Relaxed structures from a DFT study of an O vacancy near the interface of nitrided SiO2 on 4H-SiC(11-20)

They can include metastable forms and reference structures, such as a clean host or a free molecule. Learned potentials proposed many of the starting structures, and made any amorphous part.

A periodic cell (C68H4N12O59Si107, charge +2), relaxed in r2SCAN:
250
Lattice="10.6618 0 0 0 10.0772 0 0.2082 1.0451 27.3764" pbc="T T T"
Si 2.632 0.186 0.611
C 2.724 2.143 0.575
Si 0.95 2.891 0.644
Si 8.018 0.408 0.737
Si 9.954 5.4 0.668
Si 6.203 7.822 0.705
C 6.307 9.695 0.703
Si 6.269 2.861 0.786
Si 4.592 5.298 0.785
Si 0.934 7.851 0.787
N 7.856 2.158 0.913
N 6.215 4.614 0.899
N 0.877 4.654 0.853
N 4.628 7.049 0.906
N 10.008 7.147 0.901
N 1.005 9.614 0.861
C 0.044 2.135 2.14
C 8.938 4.675 2.115
C 3.622 9.666 2.133
Si 0.077 0.247 2.18
Si 5.38 0.269 2.203
Si 3.587 2.753 2.212
Si 8.915 2.785 2.177
C 3.586 4.649 2.227
Si 1.822 5.28 2.206
Si 7.168 5.291 2.197
C 1.877 7.16 2.23
C 7.207 7.178 2.152
Si 3.649 7.76 2.21
Si 8.981 7.805 2.184
C 8.965 9.706 2.164
C 5.351 2.152 2.25
Si 2.724 0.223 3.717
Si 8.073 0.253 3.738
C 2.699 2.122 3.738
Si 0.924 2.757 3.728
Si 9.827 5.288 3.722
Si 6.302 7.803 3.732
C 6.291 9.695 3.734
C 8.069 2.156 3.756
Si 6.277 2.771 3.765
C 0.939 4.649 3.754
C 6.29 4.665 3.763
Si 4.499 5.279 3.766
C 4.521 7.18 3.771
C 9.834 7.188 3.754
Si 0.961 7.798 3.761
C 0.944 9.691 3.75
Si 0.067 0.242 5.288
Si 5.4 0.241 5.275
C 0.057 2.135 5.287
C 5.388 2.136 5.296
Si 3.607 2.752 5.28
Si 8.946 2.764 5.29
C 3.61 4.642 5.301
C 8.945 4.653 5.276
Si 1.833 5.275 5.288
Si 7.17 5.285 5.288
C 1.847 7.172 5.299
C 7.18 7.179 5.28
Si 3.625 7.798 5.293
Si 8.955 7.802 5.286
C 3.62 9.687 5.275
C 8.952 9.691 5.285
C 2.725 2.132 6.834
C 8.056 2.137 6.837
Si 0.949 2.756 6.821
Si 6.279 2.76 6.824
C 0.949 4.644 6.836
C 6.281 4.649 6.833
Si 4.504 5.276 6.829
Si 9.838 5.28 6.812
C 4.511 7.172 6.838
C 9.844 7.173 6.828
Si 0.958 7.796 6.827
Si 6.287 7.799 6.811
C 0.956 9.684 6.84
C 6.285 9.686 6.822
Si 2.73 10.315 6.819
Si 8.062 10.32 6.818
C 0.063 2.13 8.374
C 5.39 2.133 8.366
Si 3.615 2.754 8.368
Si 8.948 2.755 8.365
C 3.615 4.643 8.38
C 8.948 4.644 8.362
Si 1.84 5.274 8.364
Si 7.173 5.279 8.353
C 1.849 7.169 8.371
C 7.18 7.171 8.353
Si 3.623 7.795 8.367
Si 8.956 7.795 8.352
C 3.62 9.684 8.375
C 8.954 9.684 8.367
Si 0.069 10.313 8.374
Si 5.397 10.316 8.35
C 2.723 2.126 9.93
C 8.055 2.13 9.919
Si 0.945 2.747 9.908
Si 6.278 2.755 9.888
C 0.95 4.637 9.918
C 6.281 4.643 9.901
Si 4.508 5.274 9.903
Si 9.836 5.271 9.887
C 4.52 7.17 9.917
C 9.853 7.165 9.896
Si 0.969 7.788 9.9
Si 6.297 7.796 9.878
C 0.961 9.676 9.939
C 6.29 9.683 9.893
Si 2.735 10.307 9.916
Si 8.068 10.313 9.896
C 5.394 2.136 11.434
C 8.936 4.634 11.443
Si 1.85 5.259 11.439
Si 7.16 5.282 11.414
C 1.864 7.164 11.445
C 7.193 7.177 11.418
Si 3.642 7.79 11.449
Si 8.982 7.797 11.415
Si 5.409 10.313 11.415
C 10.72 2.12 11.461
Si 3.608 2.748 11.456
Si 8.936 2.739 11.454
C 3.627 4.64 11.466
C 3.625 9.684 11.479
C 8.955 9.686 11.451
Si 10.736 10.297 11.48
Si 9.876 5.281 12.917
C 8.031 2.119 13.046
Si 0.902 2.702 13.021
Si 6.263 2.754 12.972
C 0.951 4.611 13.01
C 6.26 4.644 13.008
Si 4.482 5.284 13.008
C 4.565 7.156 13.019
C 9.914 7.165 12.967
Si 1.028 7.777 12.999
Si 6.325 7.794 12.956
C 6.306 9.685 12.971
Si 2.733 10.298 13.034
Si 8.082 10.296 12.999
C 2.679 2.117 13.072
C 0.973 9.662 13.106
N 5.24 2.134 14.276
N 2.041 7.079 14.311
N 7.333 7.131 14.263
N 10.593 1.995 14.358
Si 3.677 2.864 14.434
N 3.494 4.612 14.4
Si 7.275 5.374 14.362
Si 8.934 7.841 14.396
N 9.015 9.586 14.354
Si 5.371 10.439 14.39
Si 9.006 2.747 14.52
C 9.013 4.66 14.485
Si 1.859 5.357 14.456
Si 3.656 7.756 14.519
C 3.686 9.636 14.538
Si 10.613 10.312 14.569
H 3.162 9.987 15.438
O 6.366 10.172 15.632
H 8.426 2.322 15.819
O 6.656 4.87 15.796
O 0.82 5.161 15.817
Si 9.893 5.553 15.808
O 9.605 7.151 15.758
O 4.389 7.124 15.866
O 3.198 2.537 16.046
O 0.45 9.862 16.093
Si 6.35 10.02 17.204
Si 7.103 5.132 17.293
O 8.924 5.246 17.358
Si 4.912 7.317 17.38
Si 3.182 3.191 17.462
O 5.35 8.842 17.62
O 7.841 9.699 17.664
Si 0.628 9.844 17.71
O 6.203 6.363 17.795
O 5.828 1.328 17.856
O 1.827 3.615 18.108
O 6.974 3.786 18.136
O 2.018 9.107 18.128
O 0.702 1.326 18.163
O 4.428 3.37 18.398
O 3.659 7.029 18.376
O 10.113 9.193 18.629
Si 5.923 2.691 18.675
Si 9.598 4.993 18.947
Si 0.804 2.666 19.015
O 10.04 3.448 19.049
Si 8.565 9.418 19.074
O 0.236 5.91 19.154
Si 2.863 8.199 19.199
O 7.888 8.104 19.745
O 8.42 5.514 19.906
O 4.002 9.034 19.964
O 8.296 10.69 20.046
O 6.286 2.427 20.196
O 1.851 7.58 20.296
O 1.54 2.466 20.406
Si 0.602 6.633 20.605
Si 8.375 6.945 20.764
Si 7.133 1.267 20.992
O 9.908 7.374 21.096
O 3.587 1.023 21.345
Si 4.478 9.753 21.333
O 6.046 10.192 21.327
Si 2.281 1.87 21.728
O 0.901 5.539 21.746
O 7.445 6.73 22.037
O 7.886 1.996 22.205
O 1.182 0.961 22.478
O 4.226 8.733 22.549
O 9.593 4.065 22.62
O 2.786 3.073 22.671
O 6.933 4.311 22.923
Si 8.211 3.319 23.098
Si 10.772 5.094 23.111
Si 6.79 5.886 23.299
O 5.255 6.41 23.496
Si 4.901 7.984 23.826
O 10.133 6.335 23.897
O 6.37 8.6 24.03
O 1.2 4.515 24.13
Si 0.985 10.867 24.088
Si 2.336 3.383 24.203
O 10.079 10.823 24.383
O 8.482 2.852 24.623
O 1.833 9.595 24.556
O 7.657 6.042 24.659
O 1.635 2.073 24.828
O 8.88 8.29 24.98
O 7.536 10.557 25.023
O 3.589 3.782 25.106
Si 9.094 6.69 25.085
O 3.979 8.28 25.121
Si 8.853 1.386 25.212
Si 7.423 8.964 25.185
Si 2.817 9.203 25.786
O 9.563 6.163 26.539
Si 4.044 4.01 26.641
O 6.918 8.407 26.608
O 3.375 10.521 26.608
O 9.175 1.331 26.783
O 5.595 3.485 26.833
H 0.417 3.626 26.782
O 1.89 8.372 26.813
O 4.113 5.638 26.851
H 5.975 11.094 27.192

A periodic cell (C68H4N12O59Si107, charge +2), relaxed in r2SCAN:
250
Lattice="10.6618 0 0 0 10.0772 0 0.2082 1.0451 27.3764" pbc="T T T"
Si 2.642 0.176 0.567
C 2.735 2.133 0.552
Si 0.958 2.884 0.618
Si 8.028 0.405 0.698
Si 9.954 5.388 0.658
Si 0.94 7.842 0.742
Si 6.207 7.821 0.686
C 6.311 9.696 0.689
Si 6.279 2.86 0.767
N 0.88 4.643 0.848
Si 4.596 5.29 0.76
N 7.861 2.153 0.907
N 6.218 4.61 0.895
N 4.634 7.041 0.904
N 10.017 7.138 0.895
N 1.016 9.606 0.852
C 0.049 2.131 2.127
C 8.94 4.672 2.119
C 7.207 7.176 2.147
C 3.621 9.662 2.123
C 8.964 9.703 2.15
Si 0.076 0.245 2.151
Si 5.38 0.271 2.175
C 5.353 2.152 2.239
Si 3.585 2.749 2.186
Si 8.916 2.783 2.163
C 3.587 4.646 2.214
Si 1.82 5.275 2.189
Si 7.168 5.29 2.185
C 1.877 7.157 2.211
Si 3.649 7.757 2.186
Si 8.984 7.803 2.162
Si 2.72 0.224 3.69
Si 8.069 0.254 3.714
C 2.695 2.121 3.721
C 8.065 2.154 3.745
Si 0.914 2.757 3.713
C 0.935 4.648 3.745
Si 9.816 5.286 3.715
C 9.828 7.185 3.746
Si 0.957 7.795 3.736
Si 6.299 7.803 3.714
C 0.939 9.687 3.739
C 6.283 9.694 3.723
Si 6.266 2.774 3.754
C 6.286 4.666 3.756
Si 4.488 5.278 3.752
C 4.515 7.178 3.763
Si 0.054 0.245 5.269
Si 5.389 0.246 5.257
C 0.043 2.136 5.272
C 5.376 2.139 5.285
Si 3.587 2.757 5.271
Si 8.925 2.769 5.286
C 3.599 4.645 5.289
C 8.934 4.656 5.272
Si 1.813 5.277 5.282
Si 7.151 5.29 5.286
C 1.834 7.173 5.287
C 7.166 7.182 5.275
Si 3.614 7.802 5.278
Si 8.945 7.806 5.274
C 3.606 9.69 5.265
C 8.936 9.693 5.275
C 2.703 2.137 6.82
C 8.036 2.142 6.828
Si 0.918 2.764 6.821
Si 6.25 2.769 6.825
C 0.929 4.65 6.825
C 6.262 4.655 6.826
Si 4.475 5.283 6.829
Si 9.808 5.287 6.82
C 4.49 7.177 6.833
C 9.821 7.178 6.824
Si 0.94 7.802 6.816
Si 6.27 7.808 6.807
C 0.933 9.689 6.829
C 6.262 9.693 6.814
Si 2.711 10.323 6.808
Si 8.045 10.327 6.811
C 5.361 2.142 8.355
C 10.694 2.138 8.361
Si 3.578 2.766 8.375
Si 8.91 2.766 8.377
C 3.586 4.653 8.366
C 8.919 4.653 8.362
Si 1.801 5.285 8.369
Si 7.136 5.29 8.367
C 1.819 7.177 8.359
C 7.149 7.181 8.353
Si 3.598 7.806 8.367
Si 8.931 7.806 8.357
C 3.589 9.694 8.367
C 8.923 9.692 8.362
Si 5.372 10.328 8.351
Si 10.704 10.324 8.372
C 2.687 2.141 9.92
C 8.019 2.142 9.915
Si 0.901 2.761 9.918
Si 6.235 2.771 9.902
C 0.911 4.649 9.901
C 6.247 4.658 9.899
Si 4.464 5.288 9.914
Si 9.79 5.283 9.915
C 4.483 7.183 9.915
C 9.812 7.176 9.896
Si 0.933 7.803 9.899
Si 6.264 7.81 9.894
C 0.922 9.69 9.929
C 6.253 9.695 9.89
Si 2.703 10.323 9.92
Si 8.037 10.326 9.908
C 10.677 2.136 11.449
C 5.35 2.152 11.425
C 3.581 4.661 11.446
Si 1.791 5.277 11.448
C 1.816 7.18 11.422
C 7.147 7.188 11.426
Si 8.936 7.808 11.439
C 8.913 9.699 11.449
Si 5.375 10.328 11.434
Si 3.557 2.769 11.481
Si 8.888 2.753 11.481
C 8.893 4.647 11.455
Si 7.114 5.294 11.451
Si 3.602 7.806 11.466
C 3.582 9.702 11.472
Si 10.695 10.316 11.491
C 7.989 2.134 13.048
Si 0.855 2.729 13.036
Si 6.22 2.776 12.991
C 0.89 4.63 12.986
C 6.229 4.665 13.005
Si 4.446 5.299 13.016
Si 9.793 5.291 12.988
C 4.517 7.178 13.026
C 9.847 7.177 12.966
Si 0.956 7.798 12.987
Si 6.286 7.804 12.999
C 6.265 9.698 12.973
Si 2.681 10.337 13.036
Si 8.044 10.306 13.032
C 2.637 2.15 13.061
C 0.919 9.686 13.087
N 1.969 7.109 14.236
N 10.533 2.017 14.331
N 5.197 2.139 14.255
N 3.453 4.636 14.331
N 7.283 7.139 14.294
Si 1.835 5.379 14.43
N 8.986 9.587 14.358
Si 5.326 10.454 14.415
Si 3.625 2.88 14.504
Si 7.172 5.374 14.492
Si 3.546 7.808 14.507
Si 8.898 7.826 14.462
C 3.624 9.678 14.515
Si 8.95 2.774 14.567
C 8.941 4.678 14.574
Si 10.577 10.341 14.592
H 3.114 10.035 15.421
O 6.317 10.124 15.628
O 6.272 4.888 15.738
O 0.871 5.155 15.732
H 8.363 2.257 15.82
O 9.622 7.126 15.752
Si 9.937 5.515 15.949
O 4.091 7.202 15.905
O 3.187 2.564 16.041
O 0.46 9.925 16.08
Si 5.536 4.765 17.178
Si 6.409 9.867 17.201
Si 3.52 3.422 17.43
O 9.503 5.09 17.433
Si 4.544 7.423 17.448
O 5.227 8.863 17.602
O 7.861 9.299 17.55
Si 0.608 10.085 17.718
O 5.568 6.243 17.827
O 6.305 1.176 17.956
O 0.563 1.59 18.005
O 2.074 3.76 18.091
O 6.46 3.793 18.092
O 2.022 9.52 18.262
O 3.29 7.306 18.447
O 4.231 2.504 18.587
O 10.151 9.293 18.588
Si 5.842 2.461 18.77
Si 1.089 2.784 18.957
Si 9.895 5.072 19.008
Si 8.585 9.311 19.002
O 0.413 6.155 19.298
Si 2.741 8.539 19.342
O 10.44 3.61 19.408
O 7.957 8.024 19.754
O 8.289 10.602 19.941
O 8.644 5.487 19.955
O 4.018 9.254 20.027
O 1.88 2.201 20.234
O 6.361 2.361 20.277
O 1.766 8.001 20.518
Si 0.66 6.854 20.748
Si 8.449 6.885 20.781
Si 7.247 1.202 20.988
O 9.901 7.438 21.276
Si 4.599 9.756 21.448
O 6.182 10.135 21.454
Si 2.396 1.844 21.705
O 3.768 1.015 21.781
O 1.054 5.74 21.866
O 7.455 6.659 22.025
O 8.103 1.942 22.152
O 1.206 0.999 22.433
O 4.323 8.579 22.525
O 2.715 3.162 22.598
O 9.727 4.111 22.641
O 7.045 4.225 22.921
Si 8.367 3.282 23.035
Si 0.221 5.166 23.137
Si 6.856 5.798 23.275
O 5.32 6.3 23.561
Si 4.959 7.879 23.826
O 10.215 6.361 23.973
Si 1.047 10.862 24.025
O 6.407 8.54 24.055
Si 2.357 3.395 24.153
O 1.265 4.564 24.209
O 10.164 10.729 24.419
O 1.927 9.601 24.495
O 8.614 2.805 24.578
O 7.708 5.99 24.655
O 1.675 2.072 24.791
O 8.914 8.261 25.048
O 7.588 10.528 25.026
O 3.636 3.736 25.072
Si 9.117 6.659 25.091
O 4.025 8.221 25.128
Si 8.925 1.342 25.174
Si 7.457 8.937 25.181
Si 2.862 9.174 25.732
Si 4.063 3.994 26.592
O 9.541 6.121 26.571
O 6.931 8.398 26.616
O 3.403 10.488 26.605
O 9.201 1.323 26.774
O 5.61 3.472 26.828
H 0.417 3.606 26.768
O 4.119 5.62 26.84
O 1.898 8.376 26.776
H 5.987 11.081 27.167

A periodic cell (C68H4N12O59Si107, charge +2), relaxed in r2SCAN:
250
Lattice="10.6618 0 0 0 10.0772 0 0.2082 1.0451 27.3764" pbc="T T T"
Si 2.632 0.17 0.613
C 2.721 2.129 0.582
Si 0.946 2.879 0.649
Si 8.011 0.404 0.732
Si 9.948 5.388 0.675
Si 6.197 7.815 0.711
C 6.302 9.688 0.702
Si 6.268 2.854 0.792
Si 4.59 5.29 0.79
Si 0.932 7.837 0.793
N 7.853 2.152 0.915
N 0.872 4.643 0.852
N 6.213 4.606 0.901
N 4.624 7.041 0.909
N 10.006 7.136 0.901
N 1.003 9.601 0.857
C 0.041 2.124 2.141
C 8.935 4.665 2.12
C 3.62 9.655 2.134
Si 0.074 0.236 2.177
Si 5.377 0.26 2.203
Si 3.584 2.742 2.216
Si 8.913 2.776 2.18
C 3.583 4.639 2.228
Si 1.819 5.27 2.206
Si 7.167 5.282 2.2
C 1.875 7.149 2.234
C 7.205 7.169 2.152
Si 3.646 7.75 2.214
Si 8.978 7.797 2.183
C 8.963 9.698 2.156
C 5.349 2.143 2.252
Si 2.721 0.213 3.715
Si 8.071 0.244 3.734
C 2.696 2.112 3.738
Si 0.921 2.747 3.727
Si 9.825 5.279 3.723
Si 6.3 7.794 3.732
C 0.941 9.681 3.746
C 6.289 9.685 3.731
C 8.067 2.146 3.755
Si 6.275 2.762 3.766
C 0.937 4.639 3.752
C 6.288 4.655 3.763
Si 4.498 5.27 3.767
C 4.521 7.17 3.771
C 9.832 7.179 3.752
Si 0.959 7.789 3.761
Si 0.064 0.232 5.283
Si 5.398 0.232 5.271
C 0.054 2.126 5.282
C 5.386 2.126 5.295
Si 3.605 2.743 5.278
Si 8.944 2.755 5.288
C 3.609 4.633 5.298
C 8.944 4.644 5.275
Si 1.832 5.265 5.285
Si 7.17 5.276 5.288
C 1.846 7.162 5.295
C 7.18 7.17 5.278
Si 3.624 7.789 5.291
Si 8.953 7.793 5.284
C 3.619 9.677 5.27
C 8.95 9.681 5.279
C 2.723 2.122 6.827
C 8.054 2.127 6.833
Si 0.947 2.747 6.815
Si 6.278 2.751 6.822
C 0.948 4.635 6.829
C 6.28 4.639 6.832
Si 4.504 5.267 6.826
Si 9.838 5.271 6.81
C 4.511 7.162 6.833
C 9.843 7.164 6.823
Si 0.957 7.787 6.821
Si 6.286 7.789 6.809
C 0.954 9.675 6.831
C 6.284 9.677 6.815
Si 2.728 10.306 6.812
Si 8.061 10.31 6.813
Si 8.956 7.786 8.348
Si 5.396 10.307 8.342
C 5.389 2.124 8.363
C 10.722 2.12 8.363
Si 3.614 2.746 8.358
Si 8.946 2.746 8.361
C 3.615 4.634 8.373
C 8.948 4.634 8.358
Si 1.84 5.266 8.355
Si 7.174 5.269 8.353
C 1.849 7.16 8.361
C 7.181 7.161 8.35
Si 3.623 7.786 8.36
C 3.62 9.674 8.363
C 8.953 9.674 8.36
Si 0.067 10.304 8.364
C 2.722 2.118 9.913
C 8.052 2.12 9.913
Si 0.943 2.739 9.894
Si 6.277 2.746 9.887
C 0.951 4.628 9.904
C 6.283 4.634 9.902
Si 4.51 5.266 9.896
Si 9.837 5.261 9.884
C 4.522 7.161 9.908
C 9.852 7.155 9.889
Si 0.968 7.779 9.887
Si 6.298 7.786 9.876
C 0.96 9.668 9.924
C 6.29 9.672 9.879
Si 2.734 10.3 9.899
Si 8.066 10.304 9.889
C 5.393 2.128 11.434
C 10.713 2.112 11.441
Si 3.606 2.743 11.437
Si 8.93 2.729 11.449
C 8.938 4.623 11.442
Si 1.852 5.252 11.423
Si 7.166 5.269 11.418
C 1.865 7.156 11.425
C 7.193 7.163 11.419
Si 3.643 7.779 11.437
Si 8.981 7.785 11.411
C 8.954 9.675 11.443
Si 5.411 10.303 11.397
C 3.633 4.635 11.454
C 3.627 9.674 11.457
Si 10.731 10.291 11.459
Si 9.876 5.27 12.924
C 6.306 9.671 12.944
C 2.675 2.118 13.021
C 8.026 2.107 13.049
Si 0.904 2.706 12.988
Si 6.255 2.741 12.983
C 0.958 4.608 12.986
C 6.273 4.634 13.025
Si 4.49 5.264 13.005
C 4.57 7.143 13.019
C 9.908 7.155 12.954
Si 1.018 7.766 12.973
Si 6.331 7.778 12.959
Si 2.725 10.307 12.991
Si 8.084 10.281 12.996
C 0.972 9.655 13.078
N 10.597 1.999 14.326
N 5.219 2.117 14.291
N 2.032 7.077 14.271
N 7.339 7.115 14.284
Si 3.631 2.836 14.427
N 3.516 4.594 14.387
Si 1.886 5.342 14.43
Si 7.306 5.364 14.381
Si 8.961 7.812 14.415
N 9.033 9.571 14.354
Si 5.361 10.424 14.352
Si 9.011 2.748 14.516
C 9.028 4.654 14.511
Si 3.616 7.783 14.469
C 3.67 9.647 14.489
Si 10.617 10.327 14.521
H 3.148 9.998 15.387
O 6.389 10.068 15.547
O 9.666 7.12 15.743
H 8.451 2.289 15.813
O 6.602 4.81 15.814
O 0.907 5.125 15.761
O 2.977 2.417 15.92
Si 9.973 5.504 15.866
O 4.271 7.255 15.901
O 0.501 9.965 16.076
Si 6.463 10.039 17.117
Si 6.169 5.119 17.258
O 9.385 5.092 17.346
Si 4.728 7.598 17.395
Si 2.706 2.481 17.467
O 5.244 9.099 17.636
O 7.881 9.467 17.574
O 6.34 1.472 17.669
Si 0.734 10.003 17.66
O 5.995 6.587 17.752
O 1.268 1.557 17.962
O 2.006 3.754 18.199
O 5.687 3.972 18.187
O 2.003 9.181 18.188
O 3.939 2.034 18.395
O 3.583 7.201 18.453
Si 5.501 2.401 18.647
O 10.173 9.703 18.656
Si 9.751 5 18.913
Si 8.589 9.5 19.022
Si 0.975 2.874 19.123
O 10.141 3.417 19.186
O 0.402 5.848 19.325
Si 2.806 8.323 19.329
O 8.096 8.149 19.75
O 8.503 5.534 19.801
O 8.145 10.766 19.908
O 3.937 9.203 20.044
O 6.06 2.329 20.134
O 1.83 7.691 20.436
O 1.62 2.362 20.454
Si 0.683 6.612 20.75
Si 8.446 6.912 20.734
Si 7.049 1.293 20.943
O 9.95 7.287 21.206
O 6.073 10.165 21.413
Si 4.495 9.778 21.452
O 3.678 1.074 21.628
Si 2.306 1.864 21.843
O 1.046 5.561 21.911
O 7.433 6.706 21.953
O 7.883 2.07 22.07
O 1.184 0.937 22.525
O 9.613 4.121 22.614
O 4.224 8.668 22.575
O 2.683 3.143 22.731
O 6.943 4.312 22.887
Si 8.23 3.336 23.039
Si 10.797 5.105 23.197
Si 6.811 5.887 23.253
O 5.271 6.376 23.491
O 10.173 6.372 23.944
Si 4.909 7.936 23.853
O 6.374 8.567 24.036
Si 0.985 10.82 24.132
Si 2.284 3.369 24.29
O 1.112 4.464 24.291
O 10.076 10.779 24.401
O 8.493 2.817 24.547
O 7.685 6.045 24.609
O 1.843 9.547 24.573
O 1.643 2.015 24.885
O 8.878 8.297 25.01
O 7.518 10.55 25.006
O 3.574 3.767 25.133
Si 9.097 6.699 25.1
O 3.991 8.236 25.149
Si 8.841 1.371 25.192
Si 7.414 8.959 25.192
Si 2.829 9.166 25.807
O 9.534 6.151 26.556
O 6.902 8.402 26.61
O 3.382 10.492 26.619
Si 4.043 4.001 26.66
O 9.151 1.342 26.765
O 5.595 3.476 26.838
H 0.413 3.608 26.791
O 1.894 8.342 26.828
O 4.112 5.63 26.857
H 5.967 11.084 27.192

A periodic cell (C68H4N12O59Si107, charge +1, net moment 1 μB), relaxed in r2SCAN:
250
Lattice="10.6618 0 0 0 10.0772 0 0.2082 1.0451 27.3764" pbc="T T T"
Si 2.633 0.184 0.606
C 2.724 2.142 0.571
Si 0.95 2.89 0.642
Si 8.019 0.408 0.732
Si 9.954 5.397 0.665
Si 6.205 7.821 0.705
C 6.307 9.694 0.702
Si 6.268 2.86 0.785
Si 4.591 5.296 0.783
Si 0.935 7.851 0.78
N 7.854 2.158 0.912
N 6.213 4.613 0.899
N 0.877 4.653 0.852
N 4.629 7.048 0.906
N 10.009 7.145 0.898
N 1.006 9.614 0.859
C 0.043 2.135 2.138
C 8.937 4.675 2.114
C 3.621 9.666 2.132
Si 0.077 0.246 2.178
Si 5.379 0.268 2.202
C 5.35 2.152 2.249
Si 3.586 2.752 2.209
Si 8.914 2.785 2.176
C 3.585 4.649 2.225
Si 1.821 5.28 2.205
Si 7.168 5.291 2.197
C 1.877 7.161 2.226
C 7.207 7.178 2.153
Si 3.649 7.76 2.21
Si 8.981 7.805 2.183
C 8.965 9.707 2.162
Si 2.723 0.224 3.717
Si 8.072 0.253 3.738
C 2.698 2.123 3.736
Si 0.922 2.757 3.728
Si 9.825 5.288 3.722
Si 6.301 7.803 3.733
C 0.942 9.692 3.749
C 6.29 9.696 3.734
C 8.068 2.156 3.754
Si 6.275 2.772 3.766
C 0.938 4.65 3.753
C 6.288 4.665 3.762
Si 4.497 5.28 3.766
C 4.52 7.181 3.771
C 9.833 7.189 3.753
Si 0.961 7.799 3.76
Si 0.065 0.243 5.289
Si 5.398 0.242 5.276
C 0.055 2.137 5.285
C 5.386 2.137 5.295
Si 3.604 2.754 5.282
Si 8.944 2.765 5.291
C 3.608 4.644 5.298
C 8.943 4.655 5.275
Si 1.83 5.276 5.29
Si 7.168 5.286 5.29
C 1.845 7.174 5.298
C 7.178 7.181 5.28
Si 3.623 7.8 5.295
Si 8.953 7.804 5.287
C 3.618 9.689 5.274
C 8.949 9.692 5.284
C 2.722 2.134 6.833
C 8.054 2.139 6.835
Si 0.946 2.758 6.824
Si 6.275 2.762 6.827
C 0.947 4.647 6.835
C 6.278 4.651 6.831
Si 4.5 5.278 6.831
Si 9.835 5.282 6.815
C 4.508 7.175 6.837
C 9.841 7.176 6.827
Si 0.955 7.798 6.83
Si 6.284 7.801 6.815
C 0.953 9.687 6.838
C 6.282 9.689 6.821
Si 2.728 10.318 6.823
Si 8.06 10.322 6.821
C 5.387 2.136 8.364
C 10.722 2.133 8.373
Si 3.611 2.757 8.374
Si 8.944 2.758 8.369
C 3.611 4.646 8.375
C 8.945 4.647 8.361
Si 1.836 5.277 8.368
Si 7.169 5.282 8.357
C 1.845 7.172 8.37
C 7.177 7.175 8.352
Si 3.62 7.798 8.371
Si 8.953 7.798 8.357
C 3.616 9.688 8.374
C 8.951 9.687 8.367
Si 0.066 10.316 8.379
Si 5.394 10.319 8.355
C 2.72 2.131 9.932
C 8.051 2.134 9.918
Si 0.942 2.75 9.914
Si 6.272 2.758 9.893
C 0.946 4.641 9.916
C 6.277 4.648 9.899
Si 4.502 5.277 9.904
Si 9.832 5.274 9.892
C 4.515 7.175 9.915
C 9.848 7.168 9.896
Si 0.965 7.791 9.905
Si 6.292 7.8 9.882
C 0.956 9.68 9.938
C 6.285 9.687 9.893
Si 2.731 10.313 9.923
Si 8.064 10.316 9.901
C 5.388 2.141 11.431
C 8.931 4.639 11.442
Si 1.846 5.262 11.445
Si 7.154 5.285 11.42
C 1.859 7.168 11.444
C 7.188 7.181 11.417
Si 8.977 7.8 11.422
C 8.951 9.69 11.45
Si 5.404 10.319 11.423
C 10.718 2.125 11.462
Si 8.932 2.742 11.46
Si 3.6 2.752 11.475
C 3.623 4.645 11.454
Si 3.637 7.796 11.455
C 3.619 9.691 11.48
Si 10.733 10.302 11.486
Si 9.872 5.284 12.925
C 8.023 2.124 13.042
Si 0.906 2.706 13.031
Si 6.251 2.757 12.979
C 0.946 4.617 13.01
C 6.253 4.649 13.004
Si 4.47 5.287 13.006
C 4.558 7.163 13.014
C 9.907 7.169 12.97
Si 1.023 7.783 13.006
Si 6.316 7.799 12.959
C 6.3 9.691 12.973
Si 2.729 10.313 13.045
Si 8.074 10.3 13.004
C 2.682 2.128 13.085
C 0.968 9.668 13.103
N 5.236 2.138 14.27
N 2.035 7.09 14.308
N 7.323 7.132 14.258
N 10.582 1.995 14.351
N 3.488 4.63 14.358
Si 7.265 5.373 14.367
Si 8.923 7.843 14.405
N 9.009 9.588 14.35
Si 5.365 10.452 14.402
Si 8.998 2.75 14.52
Si 3.664 2.874 14.508
C 9.003 4.662 14.482
Si 1.861 5.363 14.464
Si 3.651 7.765 14.524
C 3.681 9.643 14.539
Si 10.609 10.315 14.575
H 3.166 10.005 15.44
O 6.36 10.163 15.635
H 8.415 2.32 15.815
O 6.653 4.862 15.795
O 0.802 5.178 15.801
Si 9.873 5.547 15.824
O 9.58 7.146 15.764
O 4.385 7.135 15.861
O 3.22 2.593 16.075
O 0.444 9.845 16.083
Si 6.362 10.003 17.212
Si 3.268 3.655 17.35
Si 7.068 5.1 17.308
O 8.916 5.216 17.361
Si 4.901 7.306 17.383
O 5.351 8.829 17.62
O 7.858 9.625 17.632
Si 0.628 9.855 17.708
O 6.196 6.358 17.792
O 5.912 1.297 17.898
O 0.64 1.324 18.149
O 1.822 3.646 18.071
O 2.019 9.119 18.122
O 6.915 3.77 18.153
O 3.655 7.046 18.391
O 4.349 3.237 18.512
O 10.126 9.157 18.619
Si 5.844 2.671 18.709
Si 9.616 4.966 18.948
Si 0.881 2.683 18.951
O 10.084 3.442 19.076
O 0.221 5.937 19.143
Si 8.576 9.383 19.05
Si 2.859 8.221 19.197
O 7.895 8.074 19.738
O 8.436 5.484 19.916
O 3.991 9.058 19.973
O 8.298 10.653 20.025
O 6.299 2.412 20.22
O 1.845 7.601 20.299
O 1.584 2.419 20.365
Si 0.602 6.641 20.59
Si 8.382 6.92 20.755
Si 7.149 1.246 20.973
O 9.905 7.362 21.114
Si 4.499 9.744 21.343
O 6.072 10.163 21.342
O 3.623 1.013 21.436
Si 2.296 1.871 21.701
O 0.913 5.546 21.736
O 7.449 6.707 22.034
O 7.922 1.964 22.195
O 1.184 0.977 22.47
O 4.248 8.692 22.542
O 9.609 4.058 22.618
O 2.774 3.089 22.652
O 6.95 4.283 22.924
Si 8.232 3.292 23.076
Si 10.786 5.095 23.093
Si 6.804 5.859 23.291
O 5.27 6.382 23.513
Si 4.913 7.959 23.823
O 10.144 6.329 23.893
O 6.378 8.582 24.04
O 1.207 4.524 24.13
Si 1.002 10.871 24.071
Si 2.339 3.386 24.183
O 10.101 10.799 24.399
O 1.858 9.602 24.542
O 8.503 2.833 24.609
O 7.668 6.023 24.657
O 1.643 2.077 24.822
O 8.889 8.274 24.989
O 7.551 10.541 25.029
O 3.59 3.781 25.099
Si 9.103 6.673 25.076
O 3.989 8.267 25.122
Si 8.869 1.372 25.205
Si 7.433 8.95 25.186
Si 2.828 9.199 25.775
O 9.568 6.153 26.538
Si 4.041 4.009 26.632
O 6.927 8.401 26.614
O 3.382 10.515 26.61
O 9.178 1.332 26.783
O 5.593 3.485 26.832
H 0.416 3.626 26.78
O 1.89 8.376 26.804
O 4.112 5.637 26.851
H 5.975 11.091 27.19
